cubic Be$_4$Se$_3$O (#215) was studied in r2SCAN+D4, where its ⟨ε$_∞$⟩ equals 5.507, its long-wavelength refractive index n$_∞$ averaged over polarisation directions equals 2.347 and its n$_e$ − n$_o$ equals 0.000.
Within mTASK, trigonal Hf$_2$TiSiC$_4$ (#156) is found to have an average electron effective mass of 0.55 m_0.
Within HISS, Ra2ZnWO6 (Fm-3m) is found to have a lowest optical-branch frequency at the BZ center (negative for an imaginary mode) of 97.94 cm⁻¹.
Within hybrid DFT (HSE06), tetragonal zinc telluride (#87) (remark: doubtful: it includes the strain energy of another functional's geometry) is found to have a formation enthalpy of -0.5 eV per atom. Measurements on ZnTe (F-43m) find a formation enthalpy of -28.1 kcal/mol (298 K).
Within B1WC, trigonal ZrSn$_2$S$_4$Se$_2$ (#156) (at p = 3 GPa) is found to have a calculated smallest valence-to-conduction band gap at the same k-point of 1.952 eV.
Within DFT-PBEsol, monoclinic InAl$_4$BiSb$_4$ (#8) (remark: doubtful) is found to have a static k value of 16.
Within DFT-PBEsol, NbW2Pd3 (P4/mmm) is found to have a formation enthalpy of -0.1 eV per atom.
Within DFT (r2SCAN), monoclinic strontium metaniobate (#12) is found to have a cell length a of 9.989 Å, a b of 3.869 Å, a unit cell dimension c of 7.540 Å, a density of 4.631 g cm⁻³, a nearest-neighbor distance averaged over all atoms of 1.937 Å and a conventional-cell β of 114.6 deg. Measurements on SrNb2O6 (monoclinic, P21/c) find a density of 5.11 g/cm³ (298 K).
Within DFT-PBEsol, rhombohedral BeZn$_4$S$_4$Se (#160) is found to have a cell volume per atom of 19 A^3/atom.
hexagonal tantalum diphosphide (#191) was studied in DFT-PBEsol, where its density equals 9.412 g cm⁻³, its nearest-neighbor distance averaged over all atoms equals 2.527 Å, its cell length a equals 4.145 Å, its unit cell dimension c equals 2.879 Å and its mean distance d$_{avg}$ of the 3 nearest atoms from the P site equals 2.393 Å. When TaP2 (NbAs2 type, C2/m) is measured, the density is 8.41 g/cm³.
Within hybrid DFT (HSE06), ScNbO4 (Pnc2) is found to have a cell volume per atom of 12 A^3/atom.
Within DFT (r2SCAN), trigonal SrCa$_2$As$_2$ (#164) ((0001) in-plane biaxial strain of -1.2%) (remark: doubtful: two programs disagree under PBEsol) is found to have a n$_e$ − n$_o$ of 0.074.
tetragonal Sc$_2$PSe (#123) was studied in DFT (LDA), where its D(E) averaged from about 0.2 eV below to about 0.2 eV above E$_F$ equals 0.362 states/eV per atom, its average v$_F$ equals 6.681 10⁵ m/s, its Voigt–Reuss–Hill shear modulus equals 68.28 GPa, its aggregate Young's modulus Y (VRH) equals 168.8 GPa, its c$_{11}$ equals 191.0 GPa and its c$_{12}$ equals 98.05 GPa.
orthorhombic MgHfZnGa (#47) was studied in DFT-PBEsol, where its D(E) averaged from about 0.2 eV below to about 0.2 eV above E$_F$ equals 0.337 states/eV per atom and its average v$_F$ equals 6.303 10⁵ m/s.
Ba2NF (R-3m) (at 2 GPa) was studied in DFT (r2SCAN), where its cell length a equals 3.955 Å, its unit cell dimension c equals 19.61 Å, its density equals 5.769 g cm⁻³, its nearest-neighbor distance averaged over all atoms equals 2.770 Å, its minimum first-shell distance around F equals 2.890 Å and its longest F–neighbour distance in the first coordination sphere equals 2.890 Å.
Within GFN1-xTB (tight binding), cubic InB$_3$N$_4$ (#215) ((111) in-plane biaxial strain of +2%, no out-of-plane cell relaxation) is found to have a calculated band gap of 3.4 eV.
Within DFT (LDA), monoclinic ordered SbSe$_{1.5}$S$_{0.5}$ (#8) is found to have an average electron effective mass of 0.22 m_0.
Ge2SiC (Pmm2) (-1.5% biaxial strain in the (001) plane) was studied in PET-MAD-S 1.6 (machine-learned potential) (remark: doubtful: it relaxed to a cell whose proportions differ from the given one's by over 8%), where its energy relative to the unstrained structure equals 4.172 meV/atom and its mean in-plane stress (negative in compression) equals -2.796 GPa.
GaB2N2P (I-4m2) was studied in DFT-PBEsol, where its c$_{13}$ equals 135.6 GPa, its c$_{33}$ equals 415.0 GPa, its c$_{44}$ equals 196.9 GPa, its isotropic Poisson ratio (VRH) equals 0.194, its estimated Vickers hardness (empirical correlation) equals 24.86 GPa and its longitudinal sound velocity v$_l$ (polycrystalline) equals 9.974 km s⁻¹.
Within DFT-PBEsol, orthorhombic Hg$_3$BeSeTe$_3$ (#25) (remark: without LO-TO splitting) is found to have a highest phonon wavenumber at q = 0 (without LO–TO splitting) of 447 cm⁻¹.
Within hybrid DFT (HSE06), rhombohedral potassium tin tribromide (#161) is found to have a c$_{33}$ of 4.95 GPa, a c$_{44}$ of 3.16 GPa, a highest phonon frequency at q = 0 for the cell used in the calculation of 178.9 cm⁻¹, an isotropic Poisson ratio (VRH) of 0.249, a longitudinal sound velocity v$_l$ (polycrystalline) of 1.554 km s⁻¹ and a polycrystalline transverse sound velocity of 0.898 km s⁻¹.
C49 HfSi2 (Cmcm) (+1% biaxial strain in the (010) plane) was studied in hybrid DFT (HSE06), where its lowest optical-branch frequency at the BZ center (negative for an imaginary mode) equals 106.3 cm⁻¹.
Within DFT-PBEsol, tetragonal Ca$_2$La$_4$Sn$_2$ON (#139) is found to have a D(E) averaged from about 0.2 eV below to about 0.2 eV above E$_F$ of 0.649 states/eV per atom.
CuAl3As2Te2 (P-4m2) was studied in r2SCAN+D3(BJ)-ATM (remark: doubtful), where its static k value equals 10.